Computed values

Ti at the Rh(111)/TaN(0001) coincidence interface with N-terminated WC-type TaN, substituting for Rh 0.8 Å from the interface plane, one solute atom per 1.00 nm², matched at 16:13 surface cells, rotated by 13.9°, TaN strained by 1.5% and 1.5% by r2SCAN (remark: not checked against measurements; an idealized interface, with no sites tried inside the TaN) -> impurity segregation energy with respect to the substitutional position in bulk Rh (negative = attractive) -0.84 eV